Computed values

Al2 Au2 Ge1 O6 [C2/m]; GGA-PBEsol; mean distance from the Au site to its 4 nearest neighbours: 2.467 Å
Au2 Hg1 S1 Si1 Te3 [Cm]; GGA-PBEsol; mean distance from the Au site to its 4 nearest neighbours: 2.680 Å
Au2 Hg1 S1 Se3 Sn1 [Cm], in the unit cell of Ag2HgSnSSe3; GGA-PBEsol; mean distance from the Au site to its 4 nearest neighbours: 2.587 Å
Au1 O7 Sc1 V2 [C2]; HSE (remark: doubtful: two programs disagree under PBEsol); mean distance from the Au site to its 4 nearest neighbours: 2.412 Å
Au4 Se5 Si2 Te1 [Cm]; r²SCAN; mean distance from the Au site to its 4 nearest neighbours: 2.761 Å
Au2 Cd1 Ge1 S3 Te1 [Cm]; HSE; mean distance from the Au site to its 4 nearest neighbours: 2.715 Å
AuHg2InS4 [Cm]; r²SCAN; mean distance from the Au site to its 4 nearest neighbours: 2.608 Å